DFT results

K2BeO2 (P21/c) by DFT-HSE06 => theoretical direct gap E_g^dir 4.61 eV
ilmenite-type ZnSiO3 (R-3) by DD-r2SCANH with spin-orbit coupling => theoretical bandgap 7.52 eV
Cs5GdO4 (Pmmn, No. 59) by DFT-r2SCAN => cell volume per atom 29.1 A^3/atom
samarium orthoaluminate perovskite by DFT-HSE06 (remark: 4f levels left out) => theoretical bandgap 6.19 eV
LaPd2Si (Pnma, No. 62), (101) slab by DFT-r2SCAN => work function Φ 2.76 eV
NaAs4O6I (P6/mmm, No. 191), (0001) slab by DD-RSH-CAM, with the vacuum from r2SCAN+rVV10 => ionisation energy (DD-RSH-CAM) 6.92 eV, DD-RSH-CAM electron affinity 2.40 eV
Cu: the Cu(100) surface with 1 Cu and 2 Si added, structure ddce6e by our DFT code (PBEsol) => energy difference ΔE with respect to the starting configuration -0.77 eV
KLiSiF6 (P63mc) by DFT-r2SCAN => theoretical bandgap 8.66 eV
MgCu (Pm-3m, No. 221), (110) slab by PET-MAD (on structures that it relaxed, not DFT) => E_a(NH3(g) dissociative adsorption, MLIP//MLIP) 0.55 eV, MLIP activation barrier E_a for dissociation of adsorbed NH3 at MLIP-optimized geometries 1.29 eV
MgCuP (Pnma) by DFT-r2SCAN => mass per unit volume 4.48 g/cm^3, energy above the lowest-energy combination of other phases -13 meV/atom, cohesion energy 3.51 eV/atom
Al-doped 4H-SiC (10^19.25 cm⁻³) grown at 1870 °C with an anion share of 1 by our DFT code (r2SCAN) (remark: in holes, at the solubility limit) => log₁₀(doping limit/cm⁻³) 20.34
AcMg3 (Fm-3m, No. 225) by DFT-PBE => net magnetization 0.00 μB/atom
NaPd3H2 (P-3m1), (10-10) surface by r2SCAN+rVV10 (remark: perhaps lowered by a distortion) => E_surf 0.75 J/m^2
25-nm-thick Ga24In12N36 containing Na–O pairs by VASP (HSE06 on PBE+U geometries) => defect level position above E_v 0.8729 eV, nonradiative electron capture barrier 0.236 eV, log10(τ_SRH) -6.83 s
PtCu3 (Pm-3m), (111) surface by DFT-r2SCAN => CH4 adsorption energy ΔE_ads in the molecular state from r2SCAN -0.08 eV, r2SCAN energy of CH4 fragments coadsorbed on neighboring sites 0.28 eV
20 nm P-doped Si (7.5×10²⁰ cm⁻³) on B-doped Si (1×10¹⁸ cm⁻³) after annealing at 1250 °C for 0.0018 s with 0.6 times the interstitial concentration by VASP (r2SCAN) with the Fermi model => distance the dopant is driven in 8.52 nm, R_sheet 214 Ω/sq, doping abruptness at the junction 0.808 nm/decade, active doping level at the surface 32.4 10¹⁹ cm⁻³